First-principles data

r2SCAN gives ZnGaAl14 [Amm2, #38] a DOS at the Fermi level of 0.37 per eV per atom.